DFT results

niobium tungsten molybdenum sulfide (NbWMoS₆) (#156), uniaxially strained by -3% along [112̄0] by r²SCAN+D3(BJ) => DOS within ~0.2 eV of EF 0.281 states/eV per atom, strain energy 11.38 meV atom⁻¹, tension-positive uniaxial stress -6.830 GPa